Formula	System	Method	Remark	Result
a-Si3N4 with an areal density of 4.3 per nm² for NH2 and 4.3 per nm² for NH	reaction Mo(CO)6 → Mo(CO)5* + CO at a full inhibitor layer of butylamine (bound by BuNH2 → C4H11N*; 1.7 per nm²), 1.16 nm² cell, gas at 10 Pa	transition-state theory on r2SCAN+rVV10	not checked against measurements; its edge-sharing tetrahedra may be unusually reactive; one patch of a glass that a learned potential made; the reference layer relaxed to a lower form; the slab has a lower form; with estimated vibrations	Ea(from adsorbed state, 250 °C) in the Arrhenius rate law 1.04 eV; log10 of the attempt frequency for reaction from the adsorbed state in s⁻¹ at 250 °C 12.5; log10[k(250 °C)/s⁻¹] for the adsorbed precursor state reacting 2.5; log10 kr (reverse reaction, kr in s⁻¹) at 250 °C 5.3; kB T² d ln k_des/dT for the gaseous product at 250 °C 0.16 eV; log10 of the pre-exponential of the product desorption step in s⁻¹ at 250 °C 14.4
amorphous SiO2 with 4.1 OH/nm²	reaction O-H* + RuCp2 → O-Ru(C5H5)* + CpH (RuCp2 = bis(cyclopentadienyl)ruthenium) at a full inhibitor layer of bis(dimethylamino)dimethylsilane (bound by SiMe2(NMe2)2 + H* → SiC4H12N* + C2H7N; 2.1 per nm²), 1.45 nm² cell, gas at 10 Pa	transition-state theory on HSE06-D3(BJ)//r2SCAN+rVV10	not checked against measurements; an unconfirmed saddle; one patch of a glass that a learned potential made; the slab has a lower form; with estimated vibrations	Ea(from adsorbed state, 250 °C) in the Arrhenius rate law 2.62 eV; log10[k(250 °C)/s⁻¹] for the adsorbed precursor state reacting -13.7; log10 kr (reverse reaction, kr in s⁻¹) at 250 °C 7.2; log10 of the fraction of impinging molecules that react at 250 °C -23.6
clean Mo(110) surface	reaction [C6H5N]H* + Mo(NtBu)2(NMe2)2 → [C6H5N]Mo(NtBu)2(NMe2)* + HNMe2 (Mo(NtBu)2(NMe2)2 = bis(tert-butylimido)bis(dimethylamido)molybdenum) at a full inhibitor layer of aniline (bound by aniline → C6H6N* + ½ H2; 2.6 per nm²), 1.54 nm² cell, gas at 10 Pa	transition-state theory on optB88-vdW//r2SCAN+rVV10	not checked against measurements; from a constrained structure, not a true saddle; with estimated vibrations	Ea(from adsorbed state, 250 °C) in the Arrhenius rate law 1.54 eV; log10[k(250 °C)/s⁻¹] for the adsorbed precursor state reacting -5.3; log10 kr (reverse reaction, kr in s⁻¹) at 250 °C 8.5; log10 of the fraction of impinging molecules that react at 250 °C -15.7
clean W(110) surface	reaction Ru(EtCp)2 → C14H17Ru* + H* (by C-H scission; Ru(EtCp)2 = bis(ethylcyclopentadienyl)ruthenium) at a full inhibitor layer of butanal (bound by butanal → C4H7O* + ½ H2; 4.0 per nm²), 1.48 nm² cell, gas at 10 Pa	transition-state theory on rev-vdW-DF2//r2SCAN+rVV10	not checked against measurements; with estimated vibrations	Ea(from adsorbed state, 250 °C) in the Arrhenius rate law 1.89 eV; log10[k(250 °C)/s⁻¹] for the adsorbed precursor state reacting -5.6; log10 kr (reverse reaction, kr in s⁻¹) at 250 °C 6.6; log10 of the fraction of impinging molecules that react at 250 °C -19.4
TiN(100) (clean surface)	reaction SiMe3(NHSiMe3) → SiMe3* + NHSiMe3* (SiMe3(NHSiMe3) = hexamethyldisilazane), 1.16 nm² cell, gas at 10 Pa	transition-state theory on optB88-vdW//r2SCAN+rVV10	r2SCAN+rVV10 missed its lab check on sticking probabilities; crowded by its periodic images	Ea(from adsorbed state, 250 °C) in the Arrhenius rate law 1.35 eV; log10[k(250 °C)/s⁻¹] for the adsorbed precursor state reacting -1.6; log10 kr (reverse reaction, kr in s⁻¹) at 250 °C -1.1; base-10 logarithm of the per-site forward rate in s⁻¹ at 250 °C, assuming no reverse reaction -7.3
(3 NH2 + 1 NH3) per 4 top Al atoms on AlN(0001)	reaction N-H* + HfCp(NMe2)3 → N-Hf(C5H5)(NMe2)2* + HNMe2 (HfCp(NMe2)3 = (cyclopentadienyl)tris(dimethylamido)hafnium), 1.00 nm² cell, gas at 10 Pa	transition-state theory on HSE06-D3(BJ)//r2SCAN+rVV10	r2SCAN+rVV10 missed its lab check on sticking probabilities; an upper limit; the polar slab has an unscreened field; the product isn't quite the equation's	Ea(from adsorbed state, 250 °C) in the Arrhenius rate law 2.15 eV; log10[k(250 °C)/s⁻¹] for the adsorbed precursor state reacting -9.8; log10 of the fraction of impinging molecules that react at 250 °C -22.0
amorphous Al2O3 with 7.2 OH per nm²	reaction O-H* + GaCl3 → O-GaCl2* + HCl, 1.11 nm² cell, gas at 10 Pa	transition-state theory on ωB97M-V//r2SCAN+rVV10	r2SCAN+rVV10 missed its lab check on sticking probabilities; includes a surface proton's move; one patch of a glass that a learned potential made; other bonds change too; the saddle covers only part of the step; the slab has a lower form; with estimated vibrations	Ea(from adsorbed state, 250 °C) in the Arrhenius rate law 1.38 eV; log10[k(250 °C)/s⁻¹] for the adsorbed precursor state reacting -1.5
hydroxylated monoclinic ZrO2(-111) facet bearing 4.5 bridging OH groups per square nanometer	reaction O-H* + Ru(tmm)(CO)3 → O-Ru(CO)3(tmm·H)* (Ru(tmm)(CO)3 = tricarbonyl(trimethylenemethane)ruthenium) at a full inhibitor layer of butanal (bound by butanal + H* → C4H9O*; 3.0 per nm²), less one molecule per cell,, 1.33 nm² cell, gas at 10 Pa	transition-state theory on rev-vdW-DF2//r2SCAN+rVV10	not checked against measurements; from a constrained structure, not a true saddle; the true top may be higher; with estimated vibrations	Ea(from adsorbed state, 250 °C) in the Arrhenius rate law 1.15 eV; log10[k(250 °C)/s⁻¹] for the adsorbed precursor state reacting 2.9; log10 kr (reverse reaction, kr in s⁻¹) at 250 °C 6.7; base-10 logarithm of the per-site forward rate in s⁻¹ at 250 °C, assuming no reverse reaction -4.1
clean Cu(111) surface	reaction Ru(EtCp)2 → C14H17Ru* + H* (by C-H scission; Ru(EtCp)2 = bis(ethylcyclopentadienyl)ruthenium) at a full inhibitor layer of benzenethiol (bound by PhSH → C6H5S* + ½ H2; 5.4 per nm²), less one molecule per cell,, 1.48 nm² cell, gas at 10 Pa	transition-state theory on optB88-vdW//r2SCAN+rVV10	not checked against measurements; an unconfirmed saddle; the inhibitors move aside, over an unknown barrier; with estimated vibrations	Ea(from adsorbed state, 250 °C) in the Arrhenius rate law 2.71 eV; log10[k(250 °C)/s⁻¹] for the adsorbed precursor state reacting -12.3; log10 kr (reverse reaction, kr in s⁻¹) at 250 °C 11.3; log10 of the fraction of impinging molecules that react at 250 °C -24.4
(110)-oriented silicon terminated with one hydrogen per topmost surface atom	reaction Si-H* + SiCl4 → Si-Cl* + SiHCl3, 1.25 nm² cell, gas at 10 Pa	transition-state theory on ωB97M-V//r2SCAN+rVV10	r2SCAN+rVV10 missed its lab check on sticking probabilities	Ea(from adsorbed state, 250 °C) in the Arrhenius rate law 2.11 eV; log10[k(250 °C)/s⁻¹] for the adsorbed precursor state reacting -8.5; log10 kr (reverse reaction, kr in s⁻¹) at 250 °C -9.4; log10 of the fraction of impinging molecules that react at 250 °C -21.6
amorphous WO3 with 4.1 OH/nm² (model of the native oxide on W)	reaction O-H* + HfCp2Cl2 → O-Hf(C5H5)2Cl* + HCl (HfCp2Cl2 = dichlorobis(cyclopentadienyl)hafnium), 1.46 nm² cell, gas at 10 Pa	transition-state theory on rev-vdW-DF2//r2SCAN+rVV10	this method missed its lab check on sticking probabilities; a lower path may exist; a structure isn't fully relaxed; one patch of a glass that a learned potential made	Ea(from adsorbed state, 250 °C) in the Arrhenius rate law 0.53 eV; log10[k(250 °C)/s⁻¹] for the adsorbed precursor state reacting 6.6; log10 kr (reverse reaction, kr in s⁻¹) at 250 °C 7.8; log10 of the fraction of impinging molecules that react at 250 °C -3.6
clean Co(0001) surface	reaction Ru(EtCp)2 → C14H17Ru* + H* (by C-H scission; Ru(EtCp)2 = bis(ethylcyclopentadienyl)ruthenium) at a full inhibitor layer of 3-hexyne (bound by hexyne → C6H9* + ½ H2; 3.4 per nm²), 1.47 nm² cell, gas at 10 Pa	transition-state theory on r2SCAN+rVV10	not checked against measurements; a higher saddle may lie on the way; an unconfirmed saddle; with estimated vibrations	Ea(from adsorbed state, 250 °C) in the Arrhenius rate law 2.03 eV; log10 of the attempt frequency for reaction from the adsorbed state in s⁻¹ at 250 °C 13.1; log10[k(250 °C)/s⁻¹] for the adsorbed precursor state reacting -6.5; log10 kr (reverse reaction, kr in s⁻¹) at 250 °C 9.8; log10 of the fraction of impinging molecules that react at 250 °C -18.7